DFT results

We ran HSE06 (relaxed in HSE06) on H interstitial in amorphous Ga-Zn-O (Ga:Zn = 1:5) (sample average, E$_{F}$ set to the CBM, μ = ½E(H$_{2}$)) (remark: a learned potential made the glass; not checked against measurements) and found that its formation energy of the energetically most favourable site, charge +1 is -0.82 eV and its E$_{form}$ at the most stable site (q = -1, hydride only for q = -1) is 0.26 eV.